Simulation summary

formula, space group, system, theory, remark, result
"InAlP2:Ge (P-4m2, [Ge] = 6.8×10²⁰ cm⁻³, 6.25% of In sites)", -, "ordered alloy, periodic array of neutral dopants, at the undoped r2SCAN lattice, no spin-orbit coupling", LAK on r2SCAN geometries, not checked against measurements, "calculated center of gravity of the majority-spin in-gap impurity band relative to the valence-band maximum 1.83 eV; calculated E_bottom(in-gap impurity band, majority spin) − E_V 1.70 eV; calculated height of the majority-spin in-gap dopant band top above the VB edge 1.90 eV; proportion of majority-spin in-gap impurity band states occupied by electrons 100 %; Ge character of the majority-spin in-gap impurity band 28 %; contribution from the neighbours of Ge to the impurity band in the band gap (majority spin) 44 %"
amorphous In-Zn oxide (In:Zn = 5:1), -, "O atom (neighbours In at 2.10 Å (which has 5 O), In at 2.14 Å (5 O), In at 2.19 Å (5 O); 3.18 Å from the defect) at an O vacancy (charge +2; the missing O was bonded to 3 In; nearest metals In at 2.3 Å, In at 2.5 Å, In at 3.2 Å, In at 3.6 Å and In at 3.7 Å)", LAK on r2SCAN geometries, "such values missed their lab check; a learned potential made the glass; includes a lasting rearrangement of the glass; the sign means little, as η is near 1", ¹⁷O quadrupole coupling C_Q (eQV_zz/h) -3.94 MHz; asymmetry parameter η of the electric field gradient tensor 0.94
sapphire (Al2O3), -, "Ta_i, in its lowest form at each charge", HSE06, the same atoms are lower as another defect; a doubtful state; the supercell may bias an open shell's anisotropy; not checked against measurements, "strain derivative of the defect formation energy, dE_f/dε, for biaxial tension in the (001) plane, q = +4, E_F at the VBM -203 meV/%; first derivative of the defect formation energy with respect to tensile strain, [100] uniaxial stress, q = +4, Fermi level pinned at the top of the valence band -71 meV/%"
α-quartz SiO2(0001) with 9.7 geminal silanols per nm², -, "S atom (bonded to O of the surface; accepting an H bond from O) of adsorbed atomic S, coverage 0.70 per nm²", r2SCAN ΔSCF on r2SCAN+rVV10 geometries, "not checked against measurements; at best metastable, as a reacted form is lower", S 2p3/2 binding energy shift relative to S bonded to 2 H in gas-phase H2S -2.16 eV; initial-state part of BE(S 2p3/2) − BE(2p3/2 of S bonded to 2 H in H2S gas) -0.49 eV; final-state component ΔE_final of the S 2p3/2 shift from S bonded to 2 H in H2S gas -1.67 eV
diffusion of the interstitial O along the coincidence interface of tetragonal MoSi2(110) with Ru(0001), -, "matched at 7:19 surface cells, rotated by 4.2°, Ru strained by 1.6% and 1.3%", PBEsol, the same calculation in r2SCAN missed its lab check; an idealized interface, "migration energy barrier in the [-111] direction 1.21 eV; E_m in the plane, perpendicular to [-111] 1.21 eV; lowest-direction migration energy relative to bulk 0.34 eV; migration barrier in the easiest direction minus the bulk's, plus the segregation energy -1.16 eV"
amorphous indium-gallium oxide (1:5 In:Ga), -, "Ga atom (bonded to 4 O at 1.80 to 1.94 Å) (the lower in coupling of 2 such), defect-free, quenched sample 5", LAK on r2SCAN geometries, such values missed their lab check; a learned potential made the glass, ⁷¹Ga quadrupole coupling C_Q (eQV_zz/h) 18.6 MHz
gas-phase dissociative electron attachment e⁻ + SbMe2(NHtBu) → SbMe(NHtBu)⁻ + CH3, -, -, ωB97M-V//ωB97X-D3(BJ), not checked against measurements, thermodynamic energy threshold E_thr at 0 K 1.53 eV
Hf(NH)Br(ad) → Hf(HBr)N(ad) on HfN(100) (Hf/N-terminated), -, -, optB88-vdW//rev-vdW-DF2, this method puts whole depositions too far uphill, "reaction energy relative to isolated adsorbed species, without coadsorbate interactions 3.35 eV"
an O vacancy with added H near the interface of amorphous Al2O3 on amorphous SiO2, -, 2.6 Å into the amorphous Al2O3 from interface 1, HSE06, one site in one model; includes a wider rearrangement of the stack; a lower structure may be missing; the passivant doesn't stay bonded at the defect; not checked against measurements, "detachment energy of hydrogen as a free atom, with the charge state staying at +2 0.26 eV"
amorphous gallium-zinc oxide (5:1 Ga:Zn), -, "60 Ga atoms, defect-free, quenched sample 6", r2SCAN with semicore states, such values missed their lab check; a learned potential made the glass, average magnitude of the ⁷¹Ga quadrupole coupling constant C_Q over all Ga atoms 17.0 MHz; site-averaged magnitude of the ⁷¹Ga NMR quadrupolar coupling C_Q (43 sites with 4 O in the first coordination shell) 18.0 MHz; site-averaged magnitude of the ⁷¹Ga NMR quadrupolar coupling C_Q (14 sites with 5 O in the first coordination shell) 13.3 MHz; site-averaged magnitude of the ⁷¹Ga NMR quadrupolar coupling C_Q (3 sites with 6 O in the first coordination shell) 20.6 MHz
gaseous NiOBr, -, name: bromooxonickel, binary-encounter-Bethe (BEB) theory on G0W0 levels//ωB97X-D3(BJ), not checked against measurements, total electron ionization cross section at 100 eV 8.73 Å²; total electron ionization cross section at 200 eV 7.44 Å²; total electron ionization cross section at 500 eV 4.79 Å²; total electron ionization cross section at 1000 eV 3.05 Å²
H-covered AlN(0001)-2×2 with N adatoms, -, "neutral As atom on N's site, 1.00 nm² cell", r2SCAN+rVV10, charges from the smooth valence density, Bader charge of the As atom (in the sixth atomic layer) -2.22 e
clean CoO(100), -, "reaction Co* + Ga(CH3)3(g) → [1 Ga in Co's place, with 1 CH3 adsorbed]* + Co(CH3)2(g) at a top Co atom (originally bonded to 5 O), 1.42 nm² cell", HSE06-D3(BJ)//r2SCAN+rVV10, not checked against measurements, ΔE_conv 1.59 eV
polar o-phase (Pca21) ZrO2 (001) film with 6 layers of metal ions and vacuum on both sides, -, "polar axis c, at -1.5% biaxial strain, bare, faces named by its polarization as cut", HSE06 on r2SCAN+rVV10 geometries, "not checked against measurements; the film left that phase as it relaxed, and what it became depends on the search", "(E_slab − N·E_bulk)/(2A), with E_bulk at the same strain as the slab 1.220 J/m2; excess energy over the strain-free bulk monoclinic polymorph (P21/c) 409.9 meV per cation"
Si, -, "Cu_i, charge 0, spin 1/2, about Td symmetry", PBEsol on HSE06 geometries, probably depends on the cell's size, total copper spin population 0.09 electrons; total silicon spin population 0.91 electrons
the aqueous equilibrium [Ce(H2O)8]³⁺ + C5H8NO2⁻ ⇌ [Ce(C5H8NO2)(H2O)7]²⁺ + H2O, -, "ligand, in any protonation state: L-prolinate", PBE0-D3(BJ)/SMD//B3LYP-D4 with no outer waters, the same calculation in ωB97M-V/SMD missed its lab check; the method's mean absolute error on like measurements is 10.0 log units, log10 of the complex formation constant at 25 °C 8.0
InAs(110) clean surface, -, "neutral Se atom on As's site, 1.57 nm² cell", r2SCAN+rVV10, this method missed its lab check; may include the trapping of the dopant's carrier, "surface segregation energy referenced to layer 6, negative if favored -0.66 eV; segregation energy from the 6th to the 2nd atomic layer, negative if favorable -0.22 eV; segregation energy from the 6th to the 3rd atomic layer, negative if favorable -0.06 eV; ΔE_seg (L6 → L4), <0 favourable -0.02 eV"
cubic Y2O3, Ia-3, "Sb on Y's site, charge +1, spin 1/2, on the Y site with 6 O at a mean 2.28 Å, about C3 symmetry, nucleus: O with 1 Sb at 2.12 Å and 3 Y at 2.32 to 2.40 Å, 2.12 Å from the atom with the most spin, mean of 3 alike", HSE06, this charge is never the stable one, isotropic ¹⁷O HFCC -52.3 MHz; uniaxial hyperfine constant b of the oxygen-17 nucleus (A∥ = a + 2b) -12.7 MHz; ¹⁷O nuclear quadrupole coupling e²Qq/h -4.51 MHz; η_Q 0.18; net unpaired spin inside the atomic Voronoi polyhedron 0.082 electrons; s-projected spin magnetization within the atom's PAW sphere 0.006 electrons
aqueous reaction in which water splits the Si-O bond of SiF3-OPO(OH)2 (a molecular model of phosphosilicate glass), -, "3 further explicit waters, in pure water, associative path", r2SCAN-D4/SMD//B3LYP-D4, this method missed its lab check; the change with temperature is unreliable, log10 of the Eyring rate constant per bond (s⁻¹) in pure water at 80 °C 9.5; log10 of the Eyring rate constant per bond (s⁻¹) in pure water at 160 °C 10.1
β-Si3N4(0001) with 6.0 NH2 and 6.0 NH per nm², -, "etch step (*N)2(*NH)Si(NH2) + HF(g) + H2O(g) → (*N)2SiF(NH2)···*NH2 + H2O(g) (HF adding across the Si-N back bond (to *NH), with H2O as the proton's relay), 1.50 nm² cell", transition-state theory on HSE06-D3(BJ)//r2SCAN+rVV10, r2SCAN+rVV10 missed its lab check on barriers; a lower path may exist; the products lie above the transition state, "log10 k (k in s⁻¹) at 25 °C, starting from the adsorbed state -11.7; log10 k (k in s⁻¹) at 250 °C, starting from the adsorbed state -1.5; log10 k (k in s⁻¹) at 600 °C, starting from the adsorbed state 3.9"
aqueous Si–N bond breaking in Si(OH)3–NHSi(OH)3 (model cluster for silicon nitride) by the HO2⁻ ion without breaking its O–O bond, -, "3 further explicit waters, etchant at 1 mol/L, associative path", r2SCAN-D4/SMD//B3LYP-D4, this method missed its lab check, "G_rel of the reactant complex (RC) at 25 °C, with the infinitely separated reactants set to zero -26.8 kJ mol⁻¹; free energy of the Si–O bond-forming transition state TS1 relative to the isolated reactants at 25 °C 14.0 kJ mol⁻¹; Gibbs free energy of the first intermediate (adduct) relative to the separated reactants at 25 °C -1.7 kJ mol⁻¹; ΔG‡(TS2, H transfer) measured from the separated reactants at 25 °C 14.4 kJ mol⁻¹; ΔG of the second intermediate vs. separated reactants (adduct, 25 °C) -13.2 kJ mol⁻¹; G(TS3, Si-N breaking) − ΣG(isolated reactants) at 25 °C -2.6 kJ mol⁻¹"
a-HfO2 on a-InGa3Zn2O8, -, O atom (bonded to 2 Ga at 1.86 to 1.93 Å and 1 Hf at 2.09 Å; 2.9 Å from the defect's centre; 0.7 Å into the amorphous InGa3Zn2O8 from the interface) at a Ga vacancy with added 2 H (charge -1; 2.9 Å into the amorphous InGa3Zn2O8 from the interface) in a stack, HSE06 ΔSCF, atoms' shifts narrowly missed their lab check; one small model of the interface; includes a wider rearrangement of the stack, O 1s core-level shift (CLS) referenced to the same atom in the defect-free cell 0.71 eV
In_Ti defect 5.1 Å beneath the Si/Ti-terminated (0001) surface of Ti5Si3, -, -, BEEF-vdW on rescaled rev-vdW-DF2 geometries, the same calculation in rev-vdW-DF2 missed its lab check on pure metals, "substitutional incorporation energy (In source: gaseous InH3 minus 3/2 H2, Ti sink: crystalline Ti) -0.06 eV"
interstitial O in amorphous In-Ga-Zn oxide (In:Ga:Zn = 2:1:2), -, "at a site where it rests at charge 0 as a peroxide ion, with O bonded to Ga at 1.88 Å, In at 2.24 Å, and O bonded to In at 2.19 Å, In at 2.24 Å, Fermi level at the conduction band minimum, against ½O2", DD-PBE0, "a learned potential made the glass; not checked against measurements, and a related check on crystals missed; one site in one model", ΔE_f (charge 0) 0.95 eV
ordered Hf0.5Zr0.5O2, Pc, "nearest-neighbor F_O–La_Zr pair, polar orthorhombic phase, Hf and Zr in alternate (001) planes, charge -1, spin 1/2, on the O site with 1 Hf and 2 Zr at a mean 2.11 Å, about C1 symmetry, nucleus: Zr with 6 O at 2.11 to 2.42 Å and 1 F at 2.17 Å, with the most spin", PBEsol on HSE06 geometries, this charge is never the stable one, net unpaired spin inside the atomic Voronoi polyhedron 0.360 electrons
amorphous indium-zinc oxide (1:2 In:Zn), -, "H atom (neighbours In at 1.87 Å (which has 4 O), Zn at 1.91 Å (4 O); nearest O at 2.62 and 2.74 Å) at an O vacancy holding two H (charge +2; as one H on metal and a hydroxyl; the missing O was bonded to 2 In and 2 Zn; nearest metals In at 2.1 Å, Zn at 2.1 Å, Zn at 2.4 Å, In at 2.8 Å and Zn at 3.0 Å)", r²SCAN, "such values missed their lab check, which had only other elements; a learned potential made the glass", NQCC C_Q for ²H 0.048 MHz; asymmetry parameter η of the electric field gradient tensor 0.12
fluorine substituting for nitrogen at the 180-degree domain wall on (21-30) in wurtzite GaN, -, "an IDB* with a kink every 2½ cells, whose step moves those kinks, charge +2, one defect per 87 Å² of wall", HSE06 on r2SCAN+rVV10 geometries, "not checked against measurements; uncorrected for its images' field, which can attract the wall", "energy barrier for the domain wall to step through the defect in the easier direction 0.746 eV; activation energy for the domain wall to step through the defect (harder direction) 0.752 eV; overall barrier to wall passage through the defect, lower-barrier direction 1.489 eV; overall migration barrier of the domain wall past the defect in the harder direction 1.592 eV"
an extra F atom in amorphous W2C, -, "in one cell, at the highest saddle of the easiest endless path, with nearby atoms W 2.05, W 2.05, W 2.06 Å away, without zero-point energy", PBEsol on rescaled r2SCAN geometries, "not checked against measurements; a most stable site has a host atom moved to another place, and a lower one may have been missed; an unconverged hop may be higher; for H in metallic glasses such barriers are mostly above the measured ones; a learned potential made the glass", "E_a,diff 2.83 eV"
clean wurtzite ZnO(10-10), -, "C atom (bonded to H and 2 O, and to O of the surface) of intact adsorbed HCOOH, coverage 0.75 per nm²", r2SCAN on r2SCAN+rVV10 geometries, "at best metastable, as a reacted form is lower", "net Bader charge of the carbon atom in the ground state 1.57 e; Q_Bader of C (final state, incl. core-hole charge) 0.43 e; ΔN_Bader of the adsorbate (core-hole state minus ground state, overestimates charge transfer) 0.65"
Si3H8* → SiH3SiH2SiH2* + H* on Co/Si-terminated CoSi(100) with 4.3 preadsorbed PF3 per nm², -, 1.17 nm² cell, rev-vdW-DF2, not checked against measurements; an adsorbed state may be short-lived, "reaction energy relative to isolated adsorbed species, without coadsorbate interactions 0.01 eV"
W(110) (clean surface), -, "F atom (bonded to 3 W of the surface; one of 2 alike) of reacted SF4 (split into S (on W) and 4 × F (on W)), coverage 0.88 per nm²", r2SCAN ΔSCF on r2SCAN+rVV10 geometries, "its lab check passed, but had no case like this; other products may be lower", "binding energy of the F 1s photoemission line (zero at the Fermi level, calibrated using one measured line) 684.94 eV"
amorphous Si4O5N2, -, "reaction Si-O + HCl → Si-Cl + H-O of one molecule with one Si-O bond, at one 1.63 Å bond picked for a low transition state, with the attacked Si bonded to 3 O and 1 N, and the leaving O to 2 Si at an angle of 131° to the bond", rev-vdW-DF2 on r2SCAN+rVV10 geometries, the same calculation in r2SCAN+rVV10 missed its lab check on reaction energies; a learned potential made the glass; the attacked bond doesn't fully break, reaction energy relative to the gas-phase molecule and the pristine glass (negative = exothermic) 0.41 eV